First-principles data

Si-O bond-breaking step in PSG wet etching by aqueous HF2⁻ (cluster model SiF3-OPO(OH)2), 3 added explicit waters, c(etchant) = 1 mol/L, along the associative path; PBE0-D3(BJ)/SMD//B3LYP-D4 (remark: this method missed its lab check); effective activation Gibbs energy at 25 °C (maximum rise above the lowest preceding minimum, reactants included) 31.4 kJ/mol; log10(k_Eyring/s⁻¹) per bond at 25 °C with 1 mol/L etchant 7.3
aqueous cleavage of the Si-Si bond of Si(SiH3)(CH3)(OH)-SiH3 (a cluster model of silicon with carbon) by OH⁻, 3 added explicit waters, c(etchant) = 1 mol/L, along the associative path; DLPNO-CCSD(T)/CBS//B3LYP-D4 plus ωB97M-V/SMD solvation (remark: this method missed its lab check; B3LYP-D4 and ωB97M-V disagree, so the saddle may be misplaced); effective activation Gibbs energy at 25 °C (maximum rise above the lowest preceding minimum, reactants included) 61.1 kJ/mol; log10(k_Eyring/s⁻¹) per bond at 25 °C with 1 mol/L etchant 2.1
silicon–carbon bond rupture by HF together with a second HF in water for the Si(OH)3–CH3 cluster representing a low-k organosilicate, 3 further explicit waters, etchant at 1 mol/L, its parts already together, an alternative to the lowest path found, dissociative path; r²SCAN-D4/SMD//B3LYP-D4 (remark: this method missed its lab check; rough, as a constrained structure stands in for a saddle); effective activation Gibbs energy at 25 °C (maximum rise above the lowest preceding minimum, reactants included) 156.2 kJ/mol
Si–Ge bond cleavage in SiH2(OH)-GeH3 (a cluster model of SiGe) by HF2⁻ in aqueous solution, 3 added explicit waters, c(etchant) = 1 mol/L, along the associative path; PBE0-D3(BJ)/SMD//B3LYP-D4 (remark: this method missed its lab check; ωB97M-V's barriers for Ge and SiGe are far above those from measured etch rates); effective activation Gibbs energy at 25 °C (maximum rise above the lowest preceding minimum, reactants included) 51.6 kJ/mol; log10(k_Eyring/s⁻¹) per bond at 25 °C with 1 mol/L etchant 3.8
wet chemical oxidation of the Si-Si bond in silicon (cluster model Si(SiH3)2(OH)-SiH3) by aqueous HO2⁻, reactants plus 2 explicit H2O, etchant conc. 1 M, multistep oxidative route; r²SCAN-D4/SMD//B3LYP-D4 (remark: this method missed its lab check); effective activation Gibbs energy at 25 °C (maximum rise above the lowest preceding minimum, reactants included) 29.9 kJ/mol; log10(k_Eyring/s⁻¹) per bond at 25 °C with 1 mol/L etchant 7.6
aqueous cleavage of the Hf-O bond of Hf(OH)3-OTi(OH)3 (a cluster model of doped or mixed HfO2) by H2O2 (keeping its O-O bond), 3 additional explicit waters, etchant concentration 1 mol/L, via initial coordination of the entering group to the metal; LC-ωPBE-D3(BJ)/SMD//B3LYP-D4 (remark: this method missed its lab check; the metal has fewer neighbors than in many solids, so may react far more easily than its film; the metal may hold too few waters; ωB97M-V's barriers on metals are below measured ones; forms with a further bridge, which can be much lower, were left out); activation free energy at 25 °C (largest rise from the reactants or any earlier minimum, on or off the pathway) 69.1 kJ/mol; log10(k_Eyring/s⁻¹) per bond at 25 °C with 1 mol/L etchant 0.7
Ge-Si bond breaking by F⁻(aq) in SiGe modeled as a Ge(SiH3)(OH)2-SiH3 cluster, 2 added explicit waters, c(etchant) = 1 mol/L, along the associative path; PBE0-D3(BJ)/SMD//B3LYP-D4 (remark: this method missed its lab check; ωB97M-V's barriers for Ge and SiGe are far above those from measured etch rates); effective activation Gibbs energy at 25 °C (maximum rise above the lowest preceding minimum, reactants included) 108.5 kJ/mol; log10(k_Eyring/s⁻¹) per bond at 25 °C with 1 mol/L etchant -6.2
the aqueous cleavage of the Si-O bond of Si(OSiH3)2F-OSiH3 (a cluster model of SiO2) by HF with H3PO4, 3 further explicit waters, etchant at 1 mol/L, its parts already together, associative path; r²SCAN-D4/SMD//B3LYP-D4 (remark: this method missed its lab check); effective activation Gibbs energy at 25 °C (maximum rise above the lowest preceding minimum, reactants included) 55.6 kJ/mol; base-10 logarithm of the per-bond Eyring rate in s⁻¹ at 25 °C and a pre-associated etchant concentration of 1 mol L⁻¹ 3.0
aqueous cleavage of the Si-O bond of Si(OH)-O at a corner of the prism Si6O9, on the edge between its two triangles, whose other corners bear H (a cluster model of SiO2) by HF with H3O⁺, 3 further explicit waters, etchant at 1 mol/L, its parts already together, a second alternative to the lowest path found, associative path; r²SCAN-D4/SMD//B3LYP-D4 (remark: this method missed its lab check); effective activation Gibbs energy at 25 °C (maximum rise above the lowest preceding minimum, reactants included) 70.3 kJ/mol
aqueous Si-O scission with HCl as the etching species (SiF3-OSiH3 cluster for SiO2), 3 more waters included explicitly, 1 mol dm⁻³ etchant with its components already associated, proceeds associatively; DLPNO-CCSD(T)/CBS//B3LYP-D4 plus ωB97M-V/SMD solvation (remark: this method missed its lab check); effective activation Gibbs energy at 25 °C (maximum rise above the lowest preceding minimum, reactants included) 84.6 kJ/mol; base-10 logarithm of the per-bond Eyring rate in s⁻¹ at 25 °C and a pre-associated etchant concentration of 1 mol L⁻¹ -2.0
aqueous oxidation of the Si-Si bond of Si(BH3⁻)(SiH3)(OH)-SiH3 (a cluster model of silicon with boron) by H2O2, extra explicit H2O: 3, etchant: 1 mol/L, mechanism: one-step oxidation; ωB97M-V/C-PCM//B3LYP-D4 (remark: this method missed its lab check); effective activation Gibbs energy at 25 °C (maximum rise above the lowest preceding minimum, reactants included) 123.7 kJ/mol; log10(k_Eyring/s⁻¹) per bond at 25 °C with 1 mol/L etchant -8.9
HF-induced Si–N scission of Si(OSiH3)2(OH)-NHSiH3 (SiON cluster model) in water, 3 added explicit waters, c(etchant) = 1 mol/L, along the associative path; ωB97M-V/C-PCM//B3LYP-D4 (remark: this method missed its lab check; ωB97M-V's Si-N barriers are far below those from measured etch rates); effective activation Gibbs energy at 25 °C (maximum rise above the lowest preceding minimum, reactants included) 61.0 kJ/mol; log10(k_Eyring/s⁻¹) per bond at 25 °C with 1 mol/L etchant 2.1
aqueous oxidation of the Si-H bond of SiH(SiH3)2-H (a cluster model of silicon) by H2O2 with H3O⁺, extra explicit H2O: 3, etchant: 1 M and preassociated, oxidation: single-step; LC-ωPBE-D3(BJ)/SMD//B3LYP-D4 (remark: this method missed its lab check); effective activation Gibbs energy at 25 °C (maximum rise above the lowest preceding minimum, reactants included) 164.5 kJ/mol; base-10 logarithm of the per-bond Eyring rate in s⁻¹ at 25 °C and a pre-associated etchant concentration of 1 mol L⁻¹ -16.0
the aqueous cleavage of the Si-H bond of SiH(GeH3)2-H (a cluster model of SiGe) by F⁻, 3 further explicit waters, etchant at 1 mol/L, associative path; ωB97M-V/SMD//B3LYP-D4 (remark: this method missed its lab check); effective activation Gibbs energy at 25 °C (maximum rise above the lowest preceding minimum, reactants included) 122.3 kJ/mol; log10(k_Eyring/s⁻¹) per bond at 25 °C with 1 mol/L etchant -8.6; per-bond log_10(k_TST/L mol⁻¹ s⁻¹) at 25 °C in the dilute limit -8.6
oxidative attack by aqueous H2O2 on the Ge–H bond of the Ge model cluster Ge(GeH3)(OH)2-H, extra explicit H2O: 3, etchant: 1 mol/L, mechanism: one-step oxidation; ωB97M-V/C-PCM//B3LYP-D4 (remark: this method missed its lab check; B3LYP-D4 and ωB97M-V disagree, so the saddle may be misplaced; probably too high, as this functional overestimates saddles with a long O-O bond; ωB97M-V's barriers for Ge and SiGe are far above those from measured etch rates); effective activation Gibbs energy at 25 °C (maximum rise above the lowest preceding minimum, reactants included) 159.3 kJ/mol; log10(k_Eyring/s⁻¹) per bond at 25 °C with 1 mol/L etchant -15.1
HF-assisted Si-O hydrolysis step in aqueous etching of SiO2 (modeled by the Si(OH)3-OSiH3 cluster), 3 added explicit waters, c(etchant) = 1 mol/L, along the associative path; ωB97M-V/C-PCM//B3LYP-D4 (remark: this method missed its lab check); effective activation Gibbs energy at 25 °C (maximum rise above the lowest preceding minimum, reactants included) 96.5 kJ/mol; log10(k_Eyring/s⁻¹) per bond at 25 °C with 1 mol/L etchant -4.1